First-principles data

- barium tin zirconium oxide BaSnZr2O6 (Amm2): SCAN formation energy -3.2 eV/atom